At the sX-LDA level, Sc2Si4O11 (P-1) (same cell size and shape as Al2Si4O11) shows a calculated band gap of 5.80 eV.
According to WC, BaLa2Cu (P4mm) has a calculated band gap of 0.00 eV.
According to hybrid DFT (HSE06), NaCd2AlS4 (I-42m) (same cell size and shape as AgCd2AlS4) has a calculated band gap of 3.35 eV.
According to hybrid DFT (HSE06), hcp Al (P63/mmc) (+1.6% uniaxial strain along [0001], other dimensions held) has a calculated band gap of 0.00 eV. Experiment gives unstrained Al (Fm-3m) a band gap of 0 eV (a metal, no gap).